Calculated properties

## isolated slab with 6 metal-atom layers built from bulk ferroelectric Pca21 HfO2 in the (001) orientation, polar axis c, 1×2 cell, with 2 × (OH⁻ added on the positive face and H⁺ added on the negative face), doped with 1 Al for Hf and 1 F for O per 52 Å² cell, dopants in the outermost cation layer at the polarization's positive face
r2SCAN+rVV10 results
remark: not checked against measurements
closest Al···F contact distance: 1.86 Å
avg. bond-vector change (far from dopants): 0.00 Å